DFT results

Calculations on Y8Ir [P-62m] with DFT (r2SCAN) yield a shortest Y–Ir distance of 2.85 angstrom and a distance between nearest yttrium atoms of 3.40 angstrom.
Calculations on C14H14N12O6Zn [P-1] with hybrid DFT (HSE06) yield a calculated band gap of 4.14 eV.
With r2SCAN+rVV10, we obtain for BaAu4Bi4 [P42/nmc] a L* value of 82, a color coordinate a* of 0.00, a colour coordinate b* of -1 and a chroma C* of 1.
Calculations on NdZnSbO [P4/nmm] with DFT (r2SCAN) yield a volume per atom of 20.8 Å³/atom.
Calculations on Na4GaIr3S8 [R-3m] with DFT (r2SCAN) yield a formation enthalpy of -0.91 eV/atom.
Calculations on La2Rh4PtAs3 [P-4m2] with DFT (r2SCAN) yield a ⟨ε_2^inter⟩ (800–2500 nm) of 37.
With r2SCAN + spin-orbit coupling, we obtain for Li3PaSn2Te6 [C2/m] a valence-band spin splitting of 0.00 meV, a valence-band spin-splitting coefficient α of 0.00 eV Å, a spin splitting of the conduction band of 0.00 meV and a conduction band spin splitting parameter α_c of 0.00 eV Å.
Calculations on ordered BeTe0.6Se0.4 [I-4m2] with r2SCAN shifted to the HSE06 gap yield a refractive index extrapolated to infinite wavelength of 2.53, an ion-clamped dielectric constant of 6.39, a refractive index at a wavelength of 589 nm of 2.65, a static electronic birefringence of 0.010, a 589 nm birefringence of 0.014 and a direct absorption onset at α = 1 μm⁻¹ of 3.94 eV.
With DFT (r2SCAN), we obtain for Ag5GaAl2 [Pbam] an absorption cross section per unit volume of a small sphere in water from 400 to 700 nm of 14 μm²/μm³ and an absorption cross section per unit volume of a small sphere in water from 700 to 1350 nm of 2.7 μm²/μm³.
With r2SCAN+rVV10, we obtain for K(O2)4 [P1] a formation enthalpy of -0.36 eV/atom.
With hybrid DFT (HSE06), we obtain for Ag2Au3F6 [R-3c] a calculated band gap including spin-orbit coupling of 0.00 eV.
Calculations on Sr2RhN [P4/mmm] with r2SCAN+rVV10 yield a mean Bader effective charge Q_B of Sr of 1.19 e, a mean Bader effective charge Q_B of Rh of -0.84 e and a mean Bader effective charge Q_B of N of -1.39 e.
With hybrid DFT (HSE06), we obtain for NdSI [R-3m] (remark: 4f levels left out) a calculated band gap of 3.27 eV.
Calculations on LaRuGa [Pnma] with DFT (r2SCAN) yield a width of the photon-energy range with hyperbolic dispersion of 0.00 eV and a ⟨ε_2^inter⟩ (800–2500 nm) of 47.
With DFT (r2SCAN), we obtain for Y2Fe2Rh3B4 [Fmmm] a mean Bader effective charge Q_B of Y of 1.74 e, a mean Bader effective charge Q_B of Fe of 0.19 e, a mean Bader effective charge Q_B of Rh of -0.82 e and a mean Bader effective charge Q_B of B of -0.35 e.
Calculations on Na2MnAuBr6 [P1] with r2SCAN+U+rVV10 yield an energy above the hull (EAH) of 123 meV per atom, a density ρ of 4.67 g/cm^3 and a ΔE_f with SOC of -1.024 eV/atom.
With DFT (r2SCAN), we obtain for MgNiAl [Imma] a Fermi-level density of states of 0.31 per eV per atom.
With r2SCAN+rVV10, we obtain for La3YSc3Se8 [R-3m] a mean Bader effective charge Q_B of La of 1.55 e, a mean Bader effective charge Q_B of Y of 1.82 e, a mean Bader effective charge Q_B of Sc of 1.66 e and a mean Bader effective charge Q_B of Se of -1.43 e.
Calculations on Hg3GeO2F6 [P-3m1] with r2SCAN+rVV10 yield a size of the O NMR quadrupolar coupling C_Q of 6.64 MHz, a highest nuclear quadrupole resonance frequency of oxygen of 1.99 MHz, an electric field gradient V_zz at F of 13.9 ×10²¹ V/m² and an EFG asymmetry parameter η at the F site of 0.20.
Calculations on Tl2Cu5Cm3S8 [Cm] with DFT (r2SCAN) yield a total magnetic moment of 0.00 μB per formula unit.
With DFT (r2SCAN), we obtain for Y4Co4Al [C2/m] a logarithmic volume derivative of the magnetic moment of 1.93 and an inverse volume compressibility of 74.5 GPa.
With r2SCAN+U, we obtain for double perovskite La2NiTiO6 a size of the Ni NMR quadrupolar coupling C_Q of 0.551 MHz, a highest nuclear quadrupole resonance frequency of nickel of 0.282 MHz, an electric field gradient V_zz at Ti of -0.48 ×10²¹ V/m², an EFG asymmetry parameter η at the Ti site of 0.82, a size of the Ti NMR quadrupolar coupling C_Q of 2.86 MHz and a highest nuclear quadrupole resonance frequency of titanium of 0.569 MHz.
Calculations on PbInCl3 [R-3] with r2SCAN+rVV10 yield a shortest Pb–Cl distance of 2.80 angstrom and a shortest In–Cl distance of 3.07 angstrom.
With r2SCAN+rVV10, we obtain for CeYBr5 [P21/m] an average electron effective mass of 11.00 m_0.